DFT results

DFT (r2SCAN) predicts that the Cr interstitial (Cr_i) in InAl3As4 (space group P-43m, No. 215) (ordered phase of the alloy) has a dNN(Cr–As) at q = +2 of 2.54 Å.